First-principles data

1. a-InGaZnO4 (low density, 5.24 g/cc), O atom (bonded to 1 In, 1 Ga and 1 Zn; 3.22 Å from the defect) at an O vacancy with one H 2.6 Å away (charge -1; as H on metal; the missing O was bonded to 2 In and 2 Zn; the metals nearest to the vacant site are In at 1.6 Å, In at 2.0 Å, Zn at 2.2 Å, Zn at 2.3 Å and Ga at 3.4 Å): LAK on r²SCAN geometries (remark: such values missed their lab check; a learned potential made the glass; metals trap two of the electrons, and in HSE06 such forms are almost never as stable as charge +1) nuclear quadrupole coupling constant C_Q of ¹⁷O 4.54 MHz